the (010) V₄Rh surface (No. 12) (film 6.2 angstroms in thickness) was studied in HSE06, where its work function φ equals 4.62 eV.

Within vdW-DF3-opt1, the (010) Rh₂AgZn₃ surface (No. 65) (film 12.7 angstroms in thickness) is found to have a work function φ of 5.03 eV.